DFT results

MgLaRu [P-62m] / GGA-PBEsol / lowest optical-branch frequency at the BZ center (negative for an imaginary mode) 28.61 cm-1